CaMnCl₆ in C2 was studied in rVV10, where its mean atomic volume equals 26 Å³/atom.
Bromine substituting for tellurium in Th3P4-type La₃Te₄ (sublattice concentration 1/16) was studied in r2SCAN+SOC (remark: doubtful: it includes the strain energy of another functional's geometry), where its substitution energy E_sub equals 0.0 eV.
Lithium substituting for beryllium in Sr₃BeN₂O in P4/mmm (sublattice concentration 1/4) was studied in r2SCAN+rVV10 (remark: doubtful: the moment doesn't fit the electron count, so bands are partly filled on this k-mesh), where its total magnetic moment per cell equals 0.556 μB and its maximum site-projected spin moment equals 0.160 μB.
Hf5MoN6 in P-62m was studied in PET-OMat-S (machine-learned potential), where its bulk modulus B_0 equals 261 GPa.
Within HLE17, In₂GaN₃ in P31m is found to have a calculated max. energy gap near E_F of 0.633 eV and a calculated energy gap between occupied and unoccupied states of 0.633 eV.
Within DFT (r2SCAN), tin substituting for arsenic (site 1 of 4) in In₅AlN₂As₄ in P3m1 (sublattice concentration 1/12) is found to have a density of states within about 0.4 eV of the Fermi energy of 0.125 states/eV per atom.
Within SCAN+rVV10, MgPt₄Zn₂Ge in P4/mmm (remark: doubtful: it includes the strain energy of another functional's geometry) is found to have an E_form of -0.7 eV per atom.
Within hybrid DFT (HSE06), a (101̄0)-oriented Ta₄Nb₅ surface in P3̄m1 (12.0 Å slab) is found to have a calculated band gap of 0.0 eV.